DFT results

Within r2SCAN+D3(BJ), the neutral Si self-interstitial (Si_i) in Sc3Si5 (space group P31m) (24-atom cell) (remark: doubtful: the average over energy may be far from the value at the Fermi level itself, and can even change the other way) is found to have a mean density of states in a window of roughly ±0.4 eV centred on EF of 0.376 states/eV per atom.